Mn$_2$SrF$_6$ in C2/m; r²SCAN+U; distance between the nearest manganese and fluorine atoms: 2.05 Å; distance between the nearest strontium and fluorine atoms: 2.44 Å
Ir$_4$LaBaGe$_4$ in P4/mmm; r2SCAN; per-atom electron population of the occupied Ir(5d) states: 8.1; Ir 5d-band center vs. E$_F$ (occupied states): -3.31 eV; per-atom electron population of the occupied Ge(4s) states: 1.4; Ge 4s-band center vs. E$_F$ (occupied states): -9.49 eV; per-atom electron population of the occupied Ge(4p) states: 2.9; Ge 4p-band center vs. E$_F$ (occupied states): -4.01 eV
CuHfSi$_2$ in P4/nmm; r2SCAN; ⟨ε$_2$^inter⟩ (800–2500 nm): 24
Ni$_2$CaH$_6$ in P6/mmm; r2SCAN; mean Ca Bader volume: 13.1 Å3; mean Ni Bader volume: 12.2 Å3; mean H Bader volume: 5.6 Å3
YNi2Ga2 in I4/mmm; r2SCAN; mean Bader effective charge Q$_B$ of Y: 1.75 e; mean Bader effective charge Q$_B$ of Ni: -0.81 e; mean Bader effective charge Q$_B$ of Ga: -0.06 e
Ca$_4$GeN$_4$ in P2$_1$/c; r2SCAN; splitting of the top two valence bands: 0.00 eV
A-type Am$_2$O$_3$; r2SCAN; formation energy: -3.19 eV per atom [experimental value: AmO1.5 (alloy, hexagonal, P-3m1): formation enthalpy -3.5 eV/atom (298 K, solution microcalorimetry)]
Sr2MgPd3Al4 in P-4m2; r2SCAN; calculated band-gap energy: 0.00 eV
Ag$_5$Y$_4$La in P4/mmm; r2SCAN; real relative permittivity (n² − k²) at 633 nm: -4.1; Im(ε) at 633 nm: 7.1
Rh$_4$RuTi$_5$ in P4/mmm; r2SCAN; reflectivity at 450 nm: 50 %; reflectivity at 550 nm: 45 %; reflectivity at 633 nm: 45 %; reflectivity at 650 nm: 44 %
MnRb$_2$Cl$_5$ in I4mm; r²SCAN+U+rVV10; G: 7.0 GPa; Young's modulus: 18.3 GPa; lateral contraction ratio ν: 0.31; crystallographic density D$_x$: 2.82 g cm⁻³; incompressibility K: 16.5 GPa; A^U: 0.49
BiSn$_2$Sc$_5$ in I4/mcm; r2SCAN; number of electrons per f.u. not assigned to any atom: 0.32
GaMn$_3$V$_2$ in Cmmm; r2SCAN; V 3d contribution to N(E$_F$) in states per eV per V atom: 0.32; Mn 3d contribution to N(E$_F$) in states per eV per Mn atom: 0.32; Ga 4s contribution to N(E$_F$) in states per eV per Ga atom: 0.049; Ga 4p contribution to N(E$_F$) in states per eV per Ga atom: 0.24
AlAuNiZr in P-6m2; r2SCAN; density of states at the Fermi level: 0.52 per eV per atom
Mg2SeS in P3m1; r2SCAN; m$_e$* (∥ ab): 0.27 m0; c-axis electron effective mass: 0.25 m0
Zr$_2$CuSe$_4$ in Fd-3m; r2SCAN; G: 26.4 GPa; Young's modulus: 71.2 GPa; lateral contraction ratio ν: 0.35; crystallographic density D$_x$: 5.76 g cm⁻³; incompressibility K: 79.8 GPa; A^U: 0.03